[r²SCAN+rVV10] otherwise H-covered 4H-SiC(11-20), reaction SiCl4(g) → SiCl3* + Cl* (dissociative adsorption; SiCl3 goes to the C atom and Cl to the Si atom) at two bonded surface atoms (bare Si and bare C), 1.07 nm² cell: Si-C bond length of the newly formed bond in the product = 1.95 angstrom, Cl-Si bond length of the newly formed bond in the product = 2.09 angstrom